Calculated properties

r2SCAN+rVV10 run on fluorinated α-phase Al2O3(0001) with 10.2 F per square nanometre, ligand transfer F* + HBr → Br* + HF, which hands Br to a top Al atom (originally bonded to 2 O and 2 F), surface unit cell of 1.37 nm² (remark: the starting site has a lower form) finished: product-state length of the new Br-Al bond = 2.21 Å